DFT results

1. gas-phase reaction TiCl4 + Si(CH3)(OSiH3)3 → Ti(CH3)Cl3 + SiCl(OSiH3)3, second reactant: a molecular model of a methyl; surface modeled: a low-k organosilicate: ωB97M-V//ωB97X-D3(BJ) (remark: not checked against measurements) free enthalpy of reaction ΔrG at 200 °C and 1 bar 42.9 kJ mol⁻¹, free enthalpy of reaction ΔrG at 300 °C and 1 bar 40.6 kJ mol⁻¹, free enthalpy of reaction ΔrG at 400 °C and 1 bar 38.3 kJ mol⁻¹